Simulation summary

## (001)-oriented NbTl2CsTe4 surface in #121, 9.0 Å film
PBEsol results
electron affinity: 3.6 eV

## KP in P212121, (100) surface, 6.0 Å film
HSE06 results
electron affinity: 1.5 eV